Computed values

With hybrid DFT (HSE06), we obtain for As substituting for S (site 2 of 4) in SnBi4S7 [P-3m1] (1 in 21) (remark: doubtful: it includes the strain energy of another functional's geometry) a substitution energy of 1.20 eV.

With PET-OMat-S (machine-learned potential), we obtain for arsenic incorporated on the antimony sublattice (As_Sb) in LaAuSb [#194] (sublattice concentration 1/12) a substitution energy of -0.04 eV.

Calculations on indium incorporated on the calcium sublattice (In_Ca) in CaBiO2I [#107] (sublattice concentration 1/5) with PET-OMat-S (machine-learned potential) yield a substitution energy of 4.18 eV.

Calculations on Sn substituting for In (site 3 of 4) in In3AsSb2 [P-4m2] (1 in 12) with hybrid DFT (HSE06) (remark: doubtful: it includes the strain energy of another functional's geometry) yield a substitution energy of 1.01 eV.

Calculations on tellurium incorporated on the selenium sublattice (Te_Se) in lithium indium diselenide [#141] (sublattice concentration 1/16) with PET-MAD-S 1.6 (machine-learned potential) yield a substitution energy of 0.77 eV.

Calculations on mercury incorporated on the copper sublattice (Hg_Cu) (site 1 of 2) in luzonite Cu3AsS4 (sublattice concentration 1/15) with hybrid DFT (HSE06) yield a substitution energy of 1.48 eV.

Calculations on antimony incorporated on the selenium sublattice (Sb_Se) in MgAl2Se4 [#82] (sublattice concentration 1/20) with DFT (r2SCAN) yield a substitution energy of 2.72 eV.

Calculations on chlorine incorporated on the sulfur sublattice (Cl_S) (site 3 of 4) in TaReS4 [#2] (sublattice concentration 1/24) with optB88-vdW (remark: doubtful: it includes the strain energy of another functional's geometry) yield a substitution energy of -0.34 eV.

With SOGGA, we obtain for tin incorporated on the zinc sublattice (Sn_Zn) in zinc silicate [#122] (sublattice concentration 1/8) (remark: doubtful: it includes the strain energy of another functional's geometry) a substitution energy of 1.61 eV.

Calculations on Sn substituting for In in Sc2InAlC [P4/mmm] (1 in 6) with r2SCAN+SOC (remark: doubtful: it includes the strain energy of another functional's geometry) yield a substitution energy of -0.22 eV.

With DFT (LDA), we obtain for Ga substituting for B in V5BGe3 [P63/mcm] (1 in 4) (remark: doubtful: it includes the strain energy of another functional's geometry) a substitution energy of 2.04 eV.

Calculations on lead incorporated on the molybdenum sublattice (Pb_Mo) in TaMo2 [#139] (sublattice concentration 1/18) with hybrid DFT (HSE06) (remark: doubtful) yield a substitution energy of 3.05 eV.